Computed values

Within transition-state theory on r²SCAN+rVV10 with PBEsol's prefactor, a single Os atom adsorbed on Pd(100) (remark: this method missed its lab check on barriers; the adatom is metastable, as it's lower once it enters or rearranges the surface; the slab's magnetism may be an artefact; the prefactor is assumed, and may be tenfold off) is found to have a rate per path of exchange with a surface atom (25 °C) of 250000 s⁻¹, a rate per path of exchange with a surface atom (100 °C) of 6.4e+06 s⁻¹, a rate per path of exchange with a surface atom (250 °C) of 2.7e+08 s⁻¹ and a rate per path of exchange with a surface atom (400 °C) of 2.1e+09 s⁻¹.